NaCd4P3 (space group R-3m), (11-20) surface, 8.6 Å film; PBEsol+D3(BJ); electron affinity (EA): 3.95 eV
(001) Al1 Au1 S2 surface (space group C2/c), 11.7 Å slab; rev-vdW-DF2; electron affinity (EA): 4.13 eV